Calculated properties

Calculations on cubic ordered Al0.75In0.25N (P-43m) with RPA@r2SCAN yield a ΔH_mix relative to AlN (F-43m) and InN (F-43m) of 56.96 meV atom⁻¹.